First-principles data

At the r2SCAN level, HfOsBe (space group No. 62) shows a mean atomic volume of 14.2 Å³ per atom.
According to r²SCAN+rVV10, MoSi3N4F4 (space group No. 160) has a formation enthalpy of -2.08 eV per atom.
According to r²SCANh, BaZr(BO3)2 (space group No. 148) has a magnetic moment of 0.00 Bohr magnetons per atom.
At the r2SCAN level, LuPd2Ge (space group No. 62) shows a D_calc of 10.86 g/cm3, an energy above the convex hull of competing phases of -7 meV/atom, an atomization energy per atom of 5.01 eV per atom and a Fermi-level density of states of 0.28 per eV per atom.